compound, symmetry, functional, plasma frequency [eV], Fermi-surface rms average of v_F [×10⁵ m/s], λ × ρ_0 [×10⁻¹⁶ Ω m²], lowest plasma frequency ω_p [eV], max. plasma freq. [eV], ρλ product along the best axis [×10⁻¹⁶ Ω m²]
Er3Ir3Ga8, Immm, r²SCAN, 2.95, 3.66, 22.9, 2.22, 3.31, 18.3